DFT results

PbSnTe2 (space group P4/mmm); r2SCAN+rVV10; density 7.31 g/cm³; energy above competing phases 8 meV/atom; cohesive energy 3.27 eV/atom